Calculated properties

Calculations on AlH(CH3)2Br* → AlH(CH3)Br* + CH3* on Al-terminated Al3Ta(110) with r2SCAN+rVV10//rev-vdW-DF2 (remark: the same calculation in rev-vdW-DF2 missed its lab check; the barrier may be too low, as DFT didn't follow the whole path) yield an Ea from the adsorbed reactant of 0.43 eV. With scalar-relativistic r2SCAN, we obtain for an isolated pair of neutral Ne and Cu atoms (lowest electronic state found, relative to the separate atoms) (remark: not checked against measurements) an interaction energy ΔE_int at 1 Å of 43.17 eV, an interaction energy ΔE_int at 1.1 Å of 25.70 eV, an interaction energy ΔE_int at 1.2 Å of 15.29 eV, an interaction energy ΔE_int at 1.3 Å of 9.146 eV, an interaction energy ΔE_int at 1.4 Å of 5.528 eV and an interaction energy ΔE_int at 1.5 Å of 3.394 eV.